DFT results

crystal & symmetry & case & theory & net spin magnetization integrated over the cell [μB] & highest spin magnetic moment among all atomic sites [μB] \\
\hline
BaInBO$_{3}$F$_{2}$ & P$\bar{6}$2c & Be$_\text{B}$, 1 in 6 & r2SCAN meta-GGA & 1 & 0.112 \\